First-principles data

formula & space group & system & theory & remark & electron effective mass [m_0] \\
\hline
C$_{4}$H$_{5}$F$_{2}$NO$_{2}$ & No. 14 & under 1.5 GPa & rVV10 & - & 3.44 \\
MnCaBaO$_{4}$ & No. 42 & - & r²SCAN & doubtful & 0.40 \\